First-principles data

crystal	symmetry	system	theory	remark	result
Ti3FeRh2(110)	P4/mmm	6.2 Å thick layer	DFT (r2SCAN)	doubtful	DOS near EF (about ±0.2 eV) 0.813 states/eV per atom
Mg8Pt2Ni	C2/m	-	DFT (r2SCAN)	-	shortest interatomic distance 2.612 Å
PoSe	P4/mmm	-	MS-B86bl	-	DOS near EF (about ±0.4 eV) 0.603 states/eV per atom
Sr3B2O6	R-3c	Si-for-B substitution (Si_B), 1 out of 8	PET-OMat-S (machine-learned potential)	-	substitutional energy 1.65 eV